The (100) facet of orthorhombic Zr₃SiO (Cmcm) (slab thickness = 7.0 Å) was studied in r²SCAN, where its work function Φ equals 3.12 eV.
Within HSEsol, the (001) surface of KTlCdSnTe4 (I222) (12.7 Å film) is found to have a calculated energy gap of 1.85 eV.
Within GGA-PBEsol, copper at the silicon position (CuSi) (site 5 of 8) in 24R-SiC (3.12% Cu-doped) (remark: doubtful) is found to have a total spin moment per cell of 1.098 μB.
monoclinic Zr₈N₇ (C2/m) was studied in OFR2, where its density of electronic states g(E) within roughly 0.4 eV on either side of the Fermi level equals 0.330 states/eV per atom.
Magnesium at the iridium position (MgIr) in A15 Ti₃Ir (Pm3̄n) (12.5% Mg-doped) was studied in GGA-PBEsol, where its density of electronic states g(E) within roughly 0.4 eV on either side of the Fermi level equals 1.332 states/eV per atom.
Within GGA-PBEsol, Sr2Ca2Mg (I4/mmm) (remark: without LO-TO splitting) is found to have a maximum zone-center phonon frequency (no LO-TO splitting) of 171 1/cm.
Within PBEsol+U, the (010) facet of orthorhombic SrCuCo₂F₈ (Cmmm) (slab thickness = 10.8 Å) is found to have an EA of 5.76 eV.
The (001) facet of tetragonal IrCo (I4₁/amd) (slab thickness = 7.4 Å) was studied in GGA-PBEsol, where its work function Φ equals 5.37 eV.
Phosphorus at the sulfur position (PS) in cubic CoAsS (P2₁3) (25% P-doped) was studied in DFT-LDA, where its calculated max. energy gap near EF equals 0.439 eV and its calculated energy gap between occupied and unoccupied states equals 0.000 eV. Measurements on undoped CoAsS (cobaltite, Pca21) find a band gap of 0.75 eV (298 K).
The (100) surface of Ag2Al (C2/c) (7.1 Å film) was studied in r²SCAN, where its mean nearest-neighbour (NN) spacing equals 2.661 Å, its film thickness (nucleus to nucleus) equals 5.501 Å and its min. internuclear distance equals 2.649 Å.
Te substituting for I in BiSeI (P21/m) (1 in 8) was studied in mBJ (remark: doubtful: the moment doesn't fit the electron count, so bands are partly filled on this k-mesh), where its total spin moment per cell equals 0.702 μB and its maximum atom-resolved spin moment equals 0.195 μB.
Within HISS, the (010) surface of Zn2SeTe (Cm) (10.4 Å film) is found to have a calculated minimum direct energy gap of 2.985 eV. In experiments on bulk ZnSe0.5Te0.5 (alloy, F-43m), the band gap is 2.12 eV.
Neutral antisite calcium on the bismuth sublattice (CaBi) (next to 6 Bi, 4 Ca and 2 In) in tetragonal Ca₂InBi₅ (I4/mmm) (32-site supercell) was studied in r²SCAN, where its density of electronic states g(E) within roughly 0.4 eV on either side of the Fermi level equals 0.485 states/eV per atom.
Within HSE, rhombohedral Cs₅AuAs₂ (R3̄m) is found to have a cell length a of 6.275 Å, a unit-cell edge length c of 28.71 Å, a volumetric mass density of 5.146 g cm⁻³, a mean nearest-neighbour (NN) spacing of 3.285 Å and a mean nearest-neighbor distance dNN(As) of 2.507 Å.
hexagonal Mo₄Co₃ (P6/mmm) was studied in HSE, where its bulk modulus B0 equals 295 GPa.
trigonal CsTiO₆I (P312) was studied in SevenNet-l3i5 (machine-learned potential), where its formation energy from the elements equals -1.56 eV per atom.
orthorhombic CuGe₂P₃ (Imm2) was studied in r2SCAN+rVV10, where its formation energy from the elements equals -0.13 eV per atom.
Within HSE, the (001) facet of orthorhombic MgRh₂Si (Cmcm) (slab thickness = 17.5 Å) is found to have a calculated energy gap of 0.00 eV.
The (100) facet of tetragonal Sr₂Pd₄As₃ (I4̄m2) (slab thickness = 8.5 Å) was studied in HSE12s, where its work function Φ equals 3.87 eV.
The (112̄0) facet of hexagonal KZnP (P6̄m2) (slab thickness = 12.1 Å) was studied in DFT-LDA (remark: doubtful: it includes the strain energy of another functional's geometry), where its surface energy γ equals 0.64 J/m^2.
Cl substituting for Se in ScAgSe2 (P-421m) (1 in 16) was studied in r²SCAN (remark: doubtful: the moment doesn't fit the electron count, so bands are partly filled on this k-mesh), where its total spin moment per cell equals 0.781 μB and its maximum atom-resolved spin moment equals 0.153 μB.
Titanium at the niobium position (TiNb) in tetragonal Ta₂NbW₅ (P4̄m2) (site fraction 1/4) was studied in BEEF-vdW (remark: doubtful: it includes the strain energy of another functional's geometry), where its substitutional energy equals 0.11 eV.
Within RPA@r2SCAN, monoclinic ordered Mg₀.₅Zn₀.₅Si₀.₅Ge₀.₅O₃ (Cm) is found to have a formation energy from the elements of -2.27 eV per atom.
The (11-20) surface of Mg3N2 (R-3c) (8.1 Å film) was studied in BEEF-vdW, where its EA equals 2.79 eV.